DFT results

At the r2SCAN+rVV10 on rescaled rev-vdW-DF2 geometries level, a substitutional S impurity at a lattice site 1.2 Å beneath the (110) surface of Rh (relaxed S position: off-site) (remark: the same calculation in rev-vdW-DF2 missed its lab check on pure metals) shows a substitution energy (S taken from gaseous H2S minus H2, Rh returned to solid Rh) of -1.60 eV and a segregation energy (from the like site 5.2 Å deep, negative if this site is favored) of -2.53 eV. According to RPBE on rescaled rev-vdW-DF2 geometries, Al in place of one Si atom 2.5 Å below the Ni/Si-terminated NiSi(111) surface (axes b < a < c) (remark: the same calculation in rev-vdW-DF2 missed its lab check on pure metals) has a substitution energy (Al taken from solid Al, Si returned to solid Si) of -0.06 eV and a segregation energy (from the like site 4.9 Å deep, negative if this site is favored) of 0.05 eV. At the RPBE on rescaled rev-vdW-DF2 geometries level, substitutional Ta at the Mo site 2.3 Å below the Mo/Si-terminated (110) surface of tetragonal MoSi$_2$ (remark: the same calculation in rev-vdW-DF2 missed its lab check on pure metals) shows a substitution energy (Ta taken from solid Ta, Mo returned to solid Mo) of 0.44 eV and a segregation energy (from the like site 4.6 Å deep, negative if this site is favored) of -0.01 eV. According to RPBE on rescaled rev-vdW-DF2 geometries, In in place of one Ru atom 3.0 Å below the Ru(10-10) surface (remark: the same calculation in rev-vdW-DF2 missed its lab check on pure metals) has a substitution energy (In taken from gaseous InH3 minus 3/2 H2, Ru returned to solid Ru) of -0.43 eV and a segregation energy (from the like site 4.6 Å deep, negative if this site is favored) of 0.13 eV. According to BEEF-vdW on rescaled rev-vdW-DF2 geometries, a single In-for-Ir substitution in the uppermost atomic plane of Ir(111) (remark: the same calculation in rev-vdW-DF2 missed its lab check on pure metals) has a substitution energy (In taken from gaseous InH3 minus 3/2 H2, Ir returned to solid Ir) of -3.23 eV and a segregation energy (from the like site 4.4 Å deep, negative if this site is favored) of -2.01 eV. At the r²SCAN level, Ag on Ta's site in amorphous TaB2 (mean over sites) (remark: not checked against measurements; a learned potential made the glass) shows a substitution energy (against bulk Ag and bulk Ta) of 3.33 eV. At the r2SCAN+rVV10 on rescaled rev-vdW-DF2 geometries level, a single Sn-for-Co substitution 0.7 Å under the terminating Si plane of CoSi$_2$(111) (relaxed Sn position: off-site) (remark: the same calculation in rev-vdW-DF2 missed its lab check on pure metals; the thin clean slab is slightly more stable with its upper planes slid) shows a substitution energy (Sn taken from solid α-Sn, Co returned to ferromagnetic solid Co) of 1.23 eV. According to BEEF-vdW on rescaled rev-vdW-DF2 geometries, a substitutional Pt impurity at a lattice site 2.1 Å beneath the (110) surface of Mo (remark: the same calculation in rev-vdW-DF2 missed its lab check on pure metals) has a substitution energy (Pt taken from solid Pt, Mo returned to solid Mo) of 0.43 eV and a segregation energy (from the like site 4.4 Å deep, negative if this site is favored) of 0.03 eV. According to rev-vdW-DF2, O-substituted NiSi$_2$(111) (Si-terminated, one Si → O, site depth 3.0 Å) (relaxed O position: off-site) (remark: this method missed its lab check on pure metals) has a substitution energy (O taken from gaseous H2O minus H2, Si returned to solid Si) of 1.56 eV and a segregation energy (from the like site 4.6 Å deep, negative if this site is favored) of 0.02 eV. At the rev-vdW-DF2 level, I-substituted TaSi$_2$(10$\bar{1}$2) (Si-terminated, one Si → I, site depth 0.4 Å) (relaxed I position: off-site) (remark: this method missed its lab check on pure metals) shows a substitution energy (I taken from gaseous HI minus ½ H2, Si returned to solid Si) of -1.33 eV and a segregation energy (from the like site 4.2 Å deep, negative if this site is favored) of -4.86 eV. At the BEEF-vdW on rescaled rev-vdW-DF2 geometries level, the B_Al defect 2.1 Å beneath the Al/Co-terminated (110) surface of CoAl (remark: the same calculation in rev-vdW-DF2 missed its lab check on pure metals) shows a substitution energy (B taken from gaseous BH3 minus 3/2 H2, Al returned to solid Al) of 0.71 eV and a segregation energy (from the like site 4.1 Å deep, negative if this site is favored) of -0.37 eV. At the r2SCAN+rVV10 on rescaled rev-vdW-DF2 geometries level, a single H-for-Ru substitution 1.3 Å under the terminating Al plane of RuAl(100) (H sits at the side of the vacancy, whose formation is included) (remark: the same calculation in rev-vdW-DF2 missed its lab check on pure metals) shows a substitution energy (H taken from gaseous ½ H2, Ru returned to solid Ru) of 1.61 eV and a segregation energy (from the like site 4.3 Å deep, negative if this site is favored) of 0.07 eV.